First-principles data

Fe in place of Ti paired with a vacancy of O at the 180° domain wall on (100) in tetragonal BaTiO3 (with a and b clamped to SrTiO3, charge +1, defect at (0.5, 0.5, 0.5) and (0.5, 0.5, 0) of the non-polar parent's cell, one defect per 65 Å² of wall, wall moving held flat) was studied in r2SCAN+rVV10 (remark: not checked against measurements; the defect partly reverses its neighbours; uncorrected for its images' field, which can attract the wall), where its barrier for the wall to step through the defect (easier direction) equals 0.139 eV, its barrier for the wall to step through the defect (harder direction) equals 0.140 eV, its highest overall climb for the wall to pass the defect (easier direction) equals 0.319 eV and its highest overall climb for the wall to pass the defect (harder direction) equals 0.346 eV.
B–N bond scission in BN* to give B* and N* on Al-terminated γ-TiAl(110) was studied in harmonic transition-state theory on RPBE//rev-vdW-DF2, where its log10 of the forward rate constant in s⁻¹ (200 °C) equals 4.0, its log10 of the forward rate constant in s⁻¹ (300 °C) equals 5.6, its log10 of the forward rate constant in s⁻¹ (400 °C) equals 6.8 and its log10 of the backward rate constant in s⁻¹ (300 °C, per site at unit coverages) equals 5.3.
the CH3C-covered N-terminated ε-TaN(10-11) surface (A = 1.12 nm²) was studied in optB88-vdW//rev-vdW-DF2 (remark: not checked against measurements; the surface itself rearranges), where its mean formation energy per adsorbate (10.7 per nm², against CH4(g) and H2(g)) equals 2.30 eV.
Within rev-vdW-DF2, CH3C(C)NC* on Ni(111) (remark: this method missed its lab check) is found to have a formation energy (against CH4(g), NH3(g) and H2(g)) of 4.97 eV.
the Mg + Ba system (two neutral atoms in free space) (lowest electronic state located, positive if the negative end points away from Ba) was studied in scalar-relativistic r2SCAN, where its dipole moment (3 Å apart) equals 1.94 D, its dipole moment (3.25 Å apart) equals 2.35 D and its dipole moment (3.5 Å apart) equals 1.11 D.
the GeH2(OH)-SnH3 + H2O2 reaction in water (Ge–Sn bond oxidation, cluster model of GeSn) (+3 explicit H2O, 1 M etchant, 1-step oxidation) was studied in ωB97M-V/C-PCM//B3LYP-D4 (remark: this method missed its lab check; B3LYP-D4 and ωB97M-V disagree, so the saddle may be misplaced; probably too high, as this functional overestimates saddles with a long O-O bond), where its Gibbs energy barrier at 25 °C (largest rise from the reactants or any minimum reached first) equals 148.2 kJ/mol and its log10 of the Eyring rate per bond in s⁻¹ (25 °C, 1 mol/L of etchant) equals -13.2.
Within ωB97M-V/SMD//B3LYP-D4 with no outer waters and a literature proton hydration energy, the aqueous equilibrium [Hf(C2H3O2)(OH)3(H2O)2] ⇌ [Hf(C2H3O2)(OH)4(H2O)]⁻ + H⁺ (ligand, in any protonation state: acetate) (remark: this method missed its lab check; the method's mean absolute error on like measurements is 4.1 log units) is found to have a pKa at 25 °C of 6.1 and a standard Gibbs energy of reaction at 25 °C of 34.8 kJ/mol.
An O atom (in CO; bonded to C; accepting an H bond from N) of reacted CO (turned into CH2NO (with NH2 from the slab, on Si)) on (0001) surface of β-Si3N4 with NH2 and NH coverages of 6.0 and 6.0 nm⁻² (areal coverage of 0.67 per square nanometer) was studied in PBEsol ΔSCF on r2SCAN+rVV10 geometries (remark: not checked against measurements; other products may be lower; less sure, as electrons probably drifted into a level that the hole pulls down), where its core-level O 1s binding-energy shift (relative to O bonded to C in gaseous CO) equals -7.85 eV.
Within scalar-relativistic r2SCAN, the Co + Ge system (two neutral atoms in free space) (lowest-lying state found, rV(r)/(Z_1Z_2) in atomic units) (remark: not checked against measurements) is found to have a screening function (0.6 Å apart) of 0.0357, a screening function (0.7 Å apart) of 0.0246 and a screening function (0.8 Å apart) of 0.0169.
the I2 stacking fault on (0001) in a random wurtzite Ga0.917B0.083N alloy (in the absence of segregation) was studied in DFT (r2SCAN) (remark: one plane may not have kept its fault), where its expansion normal to the fault equals 0.016 Å.
The oxygen interstitial in wurtzite aluminium nitride (charge -1, spin 1/2, about Cs symmetry, nucleus: Al with 4 N at 1.77 to 1.91 Å, 1.77 Å from the atom with the most spin) was studied in hybrid DFT (HSE06) (remark: this charge is never the stable one; the sign means little, as η is near 1), where its quadrupole coupling eQVzz/h of ²⁷Al equals 8.58 MHz and its field-gradient asymmetry η equals 0.92.
Within rev-vdW-DF2//r2SCAN+rVV10, a full inhibitor layer of chlorotrimethylsilane (bound by SiMe3Cl → SiC3H9* + Cl*) on clean W(110) (1.48 nm² slab cell, inhibitor loading 2.0 molecules/nm²) (remark: r2SCAN+rVV10 missed its lab check on layers' densities and losses; its electronic state is in doubt) is found to have a mean reaction energy per molecule of -2.09 eV and a reaction energy of putting back the most weakly held molecule of -2.08 eV.
Within rev-vdW-DF2, the loss of one H atom from adsorbed C2H5 to the Co/Si-terminated CoSi(100) surface, leaving CH3CH* and H* (remark: this method missed its lab check) is found to have an activation barrier from the adsorbed reactant of 0.48 eV.
Chromium incorporated on the zinc sublattice in wurtzite zinc monoxide [P63mc] (charge +2, spin 1, about C3v symmetry, nucleus: O with 4 Zn at 1.94 to 1.99 Å, 3.77 Å from the atom with the most spin, mean of 3 alike) was studied in r2SCAN on HSE06 geometries (remark: in a test radical the isotropic part was over 25% off the all-electron value), where its isotropic ¹⁷O hyperfine coupling a equals -0.42 MHz and its axial ¹⁷O hyperfine coupling b (A∥ = a + 2b) equals -0.17 MHz.
The reaction W(CO)6 → W(CO)5* + CO at a full inhibitor layer of aniline (bound by aniline + OH* → C6H6N* + H2O; 4.5 per nm²), less one molecule per cell, on amorphous Al2O3 with 7.2 OH per nm² (1.11 nm² cell, gas at 10 Pa) was studied in transition-state theory on HSE06-D3(BJ)//r2SCAN+rVV10 (remark: not checked against measurements; from a constrained structure, not a true saddle; one patch of a glass that a learned potential made; the slab has a lower form; with estimated vibrations), where its log10 of the rate constant of the reaction from the adsorbed state in s⁻¹ (250 °C) equals -15.8.
the dipolar dissociation (DD) channel e⁻ + SiOF(OH) → [OH]⁻ + [SiOF]⁺ + e⁻ (gas phase) was studied in PBE0-D3(BJ)//ωB97X-D3(BJ) (remark: not checked against measurements), where its thermochemical threshold energy at 0 K equals 13.79 eV.